crystal  symmetry  system  functional  lowest zone-center optical phonon frequency (negative if imaginary) [cm-1]
HgTlAlSeTe3  P1  -  HSE  36.71
TaSiP  P4/nmm  -  HSE  102.8
Cr2Co  Fd-3m  -1.5% biaxial strain in the (111) plane  GGA-PBEsol  137.4
AlBP2  R3m  +2% uniaxial strain along [0001], other dimensions held  PET-OMat-S (machine-learned potential)  166.1
Sr5Sb2OTe  P4/mmm  -  r²SCAN  40.96
L12 NbRh3  -  +1.5% biaxial strain in the (110) plane  PET-OMat-S (machine-learned potential)  123.7
aluminium(II) oxide  Imm2  on the lattice of GaO  r²SCAN  207.6
TiMoS2Te2  P3m1  -  rVV10  22.41